Calculated properties

formula	case	theory	remark	result
cleavage of the Si–O bond by aqueous H₂F₃⁻ in the Si(OH)₃-OSiH₃ cluster model of SiO₂	1 M etchant, 3 more waters treated explicitly, associative channel	PBE0-D3(BJ)/SMD//B3LYP-D4	this method missed its lab check	Gibbs free energy change for forming the third intermediate (adduct) from the isolated reactants at 25 °C 42.7 kJ mol⁻¹; product-complex free energy at 25 °C, referenced to the free reactants 5.2 kJ mol⁻¹
molecule of C₄H₄O₄ in an aqueous environment	singlet, protonated at carboxyl O ×2; ligand, in any protonation state: maleate	ωB97M-V/SMD//B3LYP-D4 with no outer waters	-	q_IAO(most negative donor atom) -0.59 e; net atomic charge of the most positive H from IAO population analysis 0.434 e